Calculated properties

- formation of W(O)₂(OH)(OS(O)₂(OH)) and W(O)₂(OH)₂ from W(O)₂(OH)(OW(O)₂(OH)) and H₂SO₄ in water, un-ionized molecules at 1 M in pure water, without explicit solvation: PBE0-D3(BJ)/SMD//B3LYP-D4 (remark: checked against only a few measurements) reaction Gibbs energy Δ_rG at 25 °C 27.9 kJ/mol
- reaction of HCl with Ge(OH)(GeH₃)₃ in water to give H₂O and GeCl(GeH₃)₃, un-ionized molecules at 1 M in pure water, without explicit solvation: ωB97M-V/C-PCM//B3LYP-D4 (remark: checked against only a few measurements) reaction Gibbs energy Δ_rG at 25 °C -55.2 kJ/mol
- aqueous reaction HF + H4O7Si4 (SMILES O[Si]12O[SiH]3O[SiH](O[SiH](O3)O1)O2) → H5FO7Si4 (SMILES O[SiH]1O[SiH]2O[SiH](O1)O[Si](O)(F)O2), un-ionized molecules at 1 M in pure water, without explicit solvation: LC-ωPBE-D3(BJ)/SMD//B3LYP-D4 (remark: checked against only a few measurements; the continuum hydrates HF too weakly) reaction Gibbs energy Δ_rG at 25 °C -74.6 kJ/mol
- reaction of SiF₄ with NH₃ in water to give HF and SiF₃(NH₂), un-ionized molecules at 1 M in pure water, without explicit solvation: LC-ωPBE-D3(BJ)/SMD//B3LYP-D4 (remark: checked against only a few measurements; the continuum hydrates HF too weakly) reaction Gibbs energy Δ_rG at 25 °C 36.7 kJ/mol
- aqueous reaction that forms 2 mol of Si(OH)₄ from 1 mol each of H₂O and Si(OH)₃(OSi(OH)₃), un-ionized molecules at 1 M in pure water, without explicit solvation: DLPNO-CCSD(T)/CBS//B3LYP-D4 plus ωB97M-V/SMD solvation (remark: checked against only a few measurements) reaction Gibbs energy Δ_rG at 25 °C 1.7 kJ/mol
- reaction between H₃PO₄ and GeF(OH)₂(OSiH₃) in aqueous solution giving P(O)(OH)₂(OGeF(OH)₂) and SiH₃(OH), un-ionized molecules at 1 M in pure water, without explicit solvation: r2SCAN-D4/SMD//B3LYP-D4 (remark: checked against only a few measurements) reaction Gibbs energy Δ_rG at 25 °C 6.3 kJ/mol
- reaction between H₃PO₄ and Al(OH)₂(SbH₂)(H₂O) in aqueous solution giving P(O)(OH)₂(OAl(OH)₂(H₂O)) and SbH₃, un-ionized molecules at 1 M in pure water, without explicit solvation: ωB97M-V/SMD//B3LYP-D4 (remark: checked against only a few measurements) reaction Gibbs energy Δ_rG at 25 °C -124.5 kJ/mol, electronic reaction energy ΔE -130.8 kJ/mol
- reaction between H₂SO₄ and Si(OH)₂(OSiH₃)₂ in aqueous solution giving Si(OH)₂(OSiH₃)(OS(O)₂(OH)) and SiH₃(OH), un-ionized molecules at 1 M in pure water, without explicit solvation: ωB97M-V/C-PCM//B3LYP-D4 (remark: checked against only a few measurements) reaction Gibbs energy Δ_rG at 25 °C 21.3 kJ/mol